Simulation summary

We ran r2SCAN meta-GGA on Mg3Al2Si6O18 [No. 66] and found that its net moment is 0.00 μB/atom.

When MgHf2N3 [No. 12] is calculated with r2SCAN meta-GGA, the net moment is 0.00 μB/atom.

When TbAlB4 [Cmmm] is calculated with r2SCAN meta-GGA (remark: 4f moments left out), the net moment is 0.00 μB/atom.

We ran r2SCAN+rVV10 on Ba4SnP4 [No. 218] and found that its net moment is 0.00 μB/atom.

We ran HSEsol on Bi8SiF6 [No. 1] and found that its net moment is 0.00 μB/atom.

We ran r2SCAN meta-GGA on YMn2H [C2/m] and found that its net moment is 0.00 μB/atom.

When Ru2AlGe2 [No. 116] is calculated with r2SCAN+rVV10, the net moment is 0.00 μB/atom.

When Ni3CuP8 [C2/m] is calculated with r2SCAN meta-GGA, the net moment is 0.00 μB/atom.

We ran HSE06 hybrid DFT on Be3WN4 [No. 215] and found that its net moment is 0.00 μB/atom.

When Li2SnS2Cl2 [R-3m] is calculated with r2SCAN meta-GGA, the net moment is 0.00 μB/atom.

We ran r2SCAN+rVV10 on Cs2S2O5 [No. 11] and found that its net moment is 0.00 μB/atom.

When Ti4SiAs3 [No. 187] is calculated with r2SCAN meta-GGA, the net moment is 0.00 μB/atom.

When CuPt-ordered InGaSb2 is calculated with r2SCAN+rVV10, the net moment is 0.00 μB/atom.

We ran r2SCAN meta-GGA on TiNbO3N [No. 14] and found that its net moment is 0.00 μB/atom.

When MgB2C [No. 63] is calculated with r2SCAN meta-GGA, the net moment is 0.00 μB/atom.

We ran HSE06+D3 on Sn2P2S6 [R-3] and found that its net moment is 0.00 μB/atom.